compound  space group  functional  volume per atom [Å³ per atom]
SrNpF5  Cc  r2SCAN  13.7
CaB8O7N4  #1  r2SCAN  10.0